Calculated properties

compound; symmetry; system; functional; remark; result
Pd₂In₃; P3̄m1, No. 164; Re substituting for Pd (Re_{Pd}), substituted fraction x = 1/12; r2SCAN+SOC; doubtful: it includes the strain energy of another functional's geometry; substitution energy 2.81 eV
PtS₂; R3̄m, No. 166; isolated sheet, 2 ML; r2SCAN+D3(BJ); -; energy of cleavage 0.44 J m⁻²
CoPtNiSi₃; R3m, No. 160; neutral vacancy on the Pt sublattice (V_{Pt}), vs. pure elements, 24 atoms/cell; HSE06; doubtful: it includes the strain energy of another functional's geometry; defect formation energy 2.14 eV
In₃Se₄; -; neutral vacancy on the Se sublattice (V_{Se}) (6-fold site) in a sheet, supercell size: 28 atoms; SCAN+rVV10; doubtful; workfunction 5.15 eV
Li₂MgZnN₂; R3m, No. 160; -; PBEsol; -; mean atomic volume 9.9 Å^3/atom
CrSCl; P3m1; sheet, 2 layers; rVV10; -; "mean nearest-neighbour (NN) spacing 2.400 Å; geometric thickness (center to center of the outermost atoms) 8.572 Å; mean spacing of neighbouring layers 5.809 Å"
Ca2Pd3; P4/mbm; (100) surface, 3.5 Å film; HSE06; doubtful: it includes the strain energy of another functional's geometry; γ_surf 0.89 J m⁻²
Mg₅Pt₂₀Zn₁₃Sn₂; P1, No. 1; long dopant–dopant distance; HSE06; -; density of states within about 0.4 eV of the Fermi energy 0.184 states/eV per atom
rocksalt PuP; -; Te substituting for P (Te_{P}), substituted fraction x = 1/16; HSE06; -; "total spin moment per cell 79.72 μ_B; largest atomic spin magnetic moment 4.936 μ_B"
Pd₇InGe₂; Fmmm, No. 69; Si substituting for Ge (Si_{Ge}), substituted fraction x = 1/6; PBEsol; -; substitution energy -0.65 eV
TaTiNbMo5; Fmm2; -; r2SCAN+SOC; -; density of states within about 0.4 eV of the Fermi energy 0.730 states/eV per atom
VPd₂Zn; P4/mmm, No. 123; neutral vacancy on the vanadium sublattice (v_{V}), vs. pure elements, 32 atoms/cell; HSE06; doubtful: it includes the strain energy of another functional's geometry; defect formation energy 2.12 eV
LaPd₃S₄; Pm3̄n, No. 223; neutral B interstitial defect (Bᵢ), vs. pure elements, 32 atoms/cell; optB88-vdW; doubtful: it includes the strain energy of another functional's geometry; defect formation energy 2.07 eV
Y₃MoO₆; R3̄, No. 148; -; HSE06; -; formation energy per atom -3.22 eV per atom
LaScSn₆; P4/mmm, No. 123; neutral Sc on the Sn site (Sc_{Sn}) (next to 4 Sc and 8 Sn), supercell size: 32 atoms; SG4; -; density of states within about 0.4 eV of the Fermi energy 0.594 states/eV per atom
CrRu₅Si₄; P4/mmm, No. 123; -; PBEsol; not the ground state; Debye temperature from elastic constants 533.9 K
Zn₃Al(1 1 0) surface; P4/mmm, No. 123; 5.9 Å thick; HSE06; doubtful: it includes the strain energy of another functional's geometry; γ_surf 0.96 J m⁻²
Bi₂Sb₄SeTe₈; Cm, No. 8; isolated sheet, 1 layer thick; rev-vdW-DF2; doubtful; electron affinity (EA) 4.51 eV
PtPd4Bi; -; (010) film, about 8 Å thick (on the ordered crystal's own axes), with Ni for the outermost Pd; PBEsol; -; magnetization M 0.08 Bohr magnetons per atom
ScPtGe; Pnma, No. 62; -; r2SCAN; -; formation energy per atom -1.16 eV per atom
HfCu₈In₃; P1, No. 1; neutral In on the Cu site (In_{Cu}) (site 2 of 4), supercell size: 36 atoms; PBEsol; -; density of states within about 0.4 eV of the Fermi energy 0.332 states/eV per atom
In₄NAs₃; P2₁, No. 4; neutral vacancy on the In sublattice (V_{In}) (site 4 of 4), supercell size: 32 atoms; HSE06; -; computed ε(lowest unoccupied) − ε(highest occupied) 0.000 eV
SrFe₂PAs; I4mm, No. 107; Ga substituting for As (Ga_{As}), substituted fraction x = 1/5; WC; -; density of states within about 0.4 eV of the Fermi energy 0.733 states/eV per atom
KGeNO(1 0 0) surface; Pca2₁, No. 29; 8.6 Å thick; HSE06; -; VBM depth below vacuum 5.40 eV
NiCu5; Amm2; (010) surface, 6.3 Å film; r2SCAN; -; density of states within about 0.2 eV of the Fermi energy 0.413 states/eV per atom
YRh₂Zn₃; P6/mmm, No. 191; Li substituting for Zn (Li_{Zn}), substituted fraction x = 1/18; r2SCAN+SOC; -; density of states within about 0.4 eV of the Fermi energy 0.587 states/eV per atom
V₂Co₂PtNi₃; I4mm, No. 107; -; PBEsol; -; mean atomic volume 11.6 Å^3/atom
Mg₃BN₃(0001) surface; P6₃/m, No. 176; 6.7 Å thick; WC; -; VBM depth below vacuum 4.90 eV
Ti₆CuTe₂; -; thin (101̄0)-oriented layer, ca. 12 Å thick, in the ordered crystal's own setting; mBEEF; -; computed electronic band gap 0.00 eV
ZrMo4; I4/m; (100) surface, 3.6 Å film; HSEsol; -; density of states within about 0.2 eV of the Fermi energy 0.757 states/eV per atom
CoFCl; P2₁/m, No. 11; isolated sheet, 1 layer thick; HSE06; doubtful; hole eff. mass (directional harmonic avg.) 2.776 mₑ
Hf4CuP; P4/mcc; Ni substituting for Cu, 1 in 4; SOGGA; doubtful: it includes the strain energy of another functional's geometry; substitution energy -0.61 eV